At the PBEsol level, the (10-10) surface of wurtzite ZnO (P63mc) (11.2 Å film) shows a conduction band minimum below the vacuum level of 4.98 eV. Experiment gives the (10-10) surface of ZnO (P63mc) an electron affinity of 4.6 eV (single crystal, (10-10) face, sputtered and annealed, extrapolated to time zero after annealing, ARUPS).